Calculated properties

Crystal, Symmetry, Case, Functional, Frequency of the lowest Γ-point optical mode (negative values denote imaginary frequencies) [cm-1]
tetragonal ordered Sc₀.₅In₀.₅N, P4/mmm, -, DFT-LDA, 152.1
WMoS2Te2, P-6m2, at 6 GPa, r2SCAN+rVV10, 39.00
rhombohedral ordered Cd₀.₅Zn₀.₅Se, R3m, "biaxial ε∥ = +4.5%, (0001) plane", SevenNet-l3i5 (machine-learned potential), 44.92
orthorhombic ordered Sn₀.₁₂₅Si₀.₃₇₅Ge₀.₅, Amm2, "-3% (001) biaxial strain, out-of-plane dimension fixed", CHGNet 0.3.0 (machine-learned potential), 26.54